- orthorhombic SrAuIn₄ [No. 51], recoil-free γ-ray resonance absorption by gold-197: DFT-r2SCAN Mössbauer quadrupole splitting of gold 1.96 mm/s, EFG Vzz (Au) 17.5 ×10²¹ V/m², electric field gradient asymmetry η at the gold nucleus 0.59